Computed values

According to PBEsol+D3(BJ), Kr [Fm-3m, cubic] has a Voigt–Reuss–Hill shear modulus of 1.41 GPa, a Hill-averaged Young's modulus of 3.55 GPa, an elastic stiffness coefficient c11 of 3.49 GPa, an elastic stiffness coefficient c12 of 1.93 GPa and an elastic stiffness coefficient c44 of 2.10 GPa.
According to SevenNet-0 (machine-learned potential), Pt7LiCu4 [Pmm2, orthorhombic] has a Voigt–Reuss–Hill shear modulus of 39.96 GPa, a Hill-averaged Young's modulus of 110.7 GPa, an isotropic Poisson ratio (VRH) of 0.386, a v_L (polycrystal) of 3.700 km s⁻¹, a polycrystalline transverse sound velocity of 1.596 km s⁻¹ and a θ_D^el of 220.9 K.